DFT results

Calculations on a sheet of Bi2SeTe2 (two layers, parallel, Te over Bi) with PBE+D3(BJ) yield an a-axis lattice constant of 4.262 Å, a mean nearest-neighbour distance of 3.047 Å, a thickness between the outermost atoms of 17.54 Å and a vertical separation of the two layer centers of 10.28 Å.
Calculations on AlGaAs<sub>2</sub> [P3m1] (4/4 superlattice) with PBE+D3 yield a calculated electronic band gap of 1.02 eV.
With MS2, we obtain for FeW [Pm-3m] (1/1 superlattice) a formation energy from the elements of 0.09 eV/atom.
Calculations on a two-dimensional structure of Bi<sub>2</sub>S<sub>3</sub> (bilayer, 0° twist, S atop S) with PBEsol+D3(BJ) yield an EA of 5.14 eV.